DFT results

LaPd2Ga3 (P6/mmm) by phonons alone in r²SCAN, at 300 K -> electronic mean free path ℓ at T = 300 K 7.5 nm, ρph(300 K) from r2SCAN with any SOC correction 19.04 μΩ-cm
TiNbC2 (R-3m) by phonons alone in r²SCAN, at 300 K -> electronic mean free path ℓ at T = 300 K 5.5 nm, intrinsic (phonon-limited) resistivity ρ at 300 K 18.73 μΩ-cm
RhAs (Pnma) by phonons alone in PBEsol, at 300 K -> electronic mean free path ℓ at T = 300 K 4.4 nm
Sr2CuGeSi2 (Fmmm) by phonons alone in PBEsol, at 300 K -> electronic mean free path ℓ at T = 300 K 11.6 nm
trigonal AlWSi (P3_212) by the Boltzmann equation for a metal (on r²SCAN's electron-phonon coupling, with PBEsol's spin-orbit correction) -> electronic mean free path ℓ at T = 300 K 4.2 nm, intrinsic (phonon-limited) resistivity ρ at 300 K 52.51 μΩ-cm, r2SCAN square-wire resistivity ρ (w = 8 nm, T = 300 K, any SOC correction included) 40.9 μΩ-cm, r2SCAN Drude scattering time τ of electrons at 300 K, including any SOC correction 9.9 fs, maximum-to-minimum directional resistivity ratio from r2SCAN with any spin-orbit coupling correction 2.39, phonon-limited resistivity at 300 K along the most conductive direction (r2SCAN, with any spin-orbit correction) 32.15 μΩ-cm
MgZr4N5 (I4/m) by phonons alone in PBEsol, at 300 K -> electronic mean free path ℓ at T = 300 K 8.3 nm
rhombohedral Ni3C by phonons alone in r²SCAN, at 300 K -> electronic mean free path ℓ at T = 300 K 4.3 nm, intrinsic (phonon-limited) resistivity ρ at 300 K 28.14 μΩ-cm
A15 W by the Boltzmann equation for a metal (on r²SCAN's electron-phonon coupling, with PBEsol's spin-orbit correction) -> electronic mean free path ℓ at T = 300 K 9.9 nm, intrinsic (phonon-limited) resistivity ρ at 300 K 26.36 μΩ-cm, r2SCAN square-wire resistivity ρ (w = 8 nm, T = 300 K, any SOC correction included) 53.0 μΩ-cm, r2SCAN Drude scattering time τ of electrons at 300 K, including any SOC correction 17.9 fs, maximum-to-minimum directional resistivity ratio from r2SCAN with any spin-orbit coupling correction 1.00, phonon-limited resistivity at 300 K along the most conductive direction (r2SCAN, with any spin-orbit correction) 26.36 μΩ-cm [measured: resistivity 200 μΩ cm (β-W (A15), metastable phase stabilised by small amounts of oxygen)]
orthorhombic WTiB2 (Amm2) by phonons alone in PBEsol, at 300 K -> electronic mean free path ℓ at T = 300 K 18.0 nm
tetragonal Bi2AgY (P4/nmm) by phonons alone in PBEsol, at 300 K -> electronic mean free path ℓ at T = 300 K 11.6 nm
ZrNb3Al2C2 (P3m1) by phonons alone in r²SCAN, at 300 K -> electronic mean free path ℓ at T = 300 K 6.4 nm, intrinsic (phonon-limited) resistivity ρ at 300 K 30.24 μΩ-cm
HfPd5 (Cmmm) by phonons alone in PBEsol, at 300 K -> electronic mean free path ℓ at T = 300 K 26.5 nm
monoclinic AlZnLa (C2/m) by phonons alone in PBEsol, at 300 K -> electronic mean free path ℓ at T = 300 K 7.2 nm
A15 Mo3Ga (Pm-3n) by phonons alone in r²SCAN, at 300 K -> electronic mean free path ℓ at T = 300 K 5.5 nm, intrinsic (phonon-limited) resistivity ρ at 300 K 25.57 μΩ-cm
orthorhombic CoYGe2 (Cmcm) by phonons alone in r²SCAN, at 300 K -> electronic mean free path ℓ at T = 300 K 6.6 nm, intrinsic (phonon-limited) resistivity ρ at 300 K 21.00 μΩ-cm
antiperovskite SnY3C by the Boltzmann equation for a metal (on r²SCAN's electron-phonon coupling, with PBEsol's spin-orbit correction) -> electronic mean free path ℓ at T = 300 K 7.0 nm, intrinsic (phonon-limited) resistivity ρ at 300 K 33.42 μΩ-cm, r2SCAN square-wire resistivity ρ (w = 8 nm, T = 300 K, any SOC correction included) 69.1 μΩ-cm, r2SCAN Drude scattering time τ of electrons at 300 K, including any SOC correction 14.9 fs, maximum-to-minimum directional resistivity ratio from r2SCAN with any spin-orbit coupling correction 1.00, phonon-limited resistivity at 300 K along the most conductive direction (r2SCAN, with any spin-orbit correction) 33.42 μΩ-cm